Calculated properties

Calculations on a Zn atom (bonded to 3 O; 3.48 Å from the defect) at an O vacancy (charge +2; the missing O was bonded to 2 Ga and 1 Zn; nearest metals Ga at 2.1 Å, Zn at 2.6 Å, Zn at 3.0 Å, Ga at 3.3 Å and Zn at 3.4 Å) in a-GaZnO (Ga:Zn = 1:5) with HSE06 on r²SCAN geometries (remark: such values missed their lab check; a learned potential made the glass; the sign means little, as η is near 1) yield a quadrupole coupling C_Q of ⁶⁷Zn of -40.9 MHz.

With HSE06 on r²SCAN geometries, we obtain for a Zn atom (bonded to 5 O; 3.96 Å from the defect) at an O vacancy (charge +2; the missing O was bonded to 4 Zn; nearest metals Zn at 1.9 Å, Zn at 2.0 Å, Zn at 2.1 Å, Zn at 2.9 Å and Zn at 3.3 Å) in a-InZnO (In:Zn = 1:5) (remark: such values missed their lab check; a learned potential made the glass) a quadrupole coupling C_Q of ⁶⁷Zn of 13.9 MHz.

Calculations on a Zn atom (bonded to 4 O; 3.50 Å from the defect) at interstitial H (charge -1; as H on metal; nearest metals Zn at 1.7 Å, Zn at 1.7 Å, Zn at 2.6 Å, Ga at 2.7 Å and Zn at 2.7 Å) in amorphous Ga-Zn oxide (Ga:Zn = 1:2) with LAK on r²SCAN geometries (remark: such values missed their lab check; a learned potential made the glass; usually not the lowest form at this charge) yield a quadrupole coupling C_Q of ⁶⁷Zn of -36.9 MHz.

With LAK on r²SCAN geometries, we obtain for a Zn atom (bonded to 4 O and 1 H; to 4 O without the defect; 1.88 Å from the defect) at an O vacancy with one H 3.9 Å away (charge -1; as H on metal; the missing O was bonded to 1 In and 3 Zn; the metals nearest to the vacant site are Zn at 1.5 Å, Zn at 1.7 Å, Zn at 1.8 Å, Zn at 2.6 Å and Zn at 2.9 Å) in a-InZnO (In:Zn = 1:3) (remark: such values missed their lab check; a learned potential made the glass; metals trap two of the electrons, and in HSE06 such forms are almost never as stable as charge +1) a quadrupole coupling C_Q of ⁶⁷Zn of -18.0 MHz.

Calculations on a Zn atom (neighbours O at 1.98, 2.02 and 2.04 Å; H at 1.67 Å; nearest metal Zn at 2.86 Å; 1.67 Å from the defect) at an O vacancy holding one H (charge -1; as H on metal; the missing O was bonded to 1 Ga and 3 Zn; nearest metals Zn at 1.5 Å, Ga at 1.7 Å, Zn at 2.0 Å, Zn at 2.3 Å and Ga at 3.4 Å) in a-InGaZnO (In:Ga:Zn = 1:3:6) with HSE06 on r²SCAN geometries (remark: such values missed their lab check; a learned potential made the glass; metals trap two of the electrons, and in HSE06 such forms are almost never as stable as charge +1) yield a quadrupole coupling C_Q of ⁶⁷Zn of 25.8 MHz and a field-gradient asymmetry η of 0.38.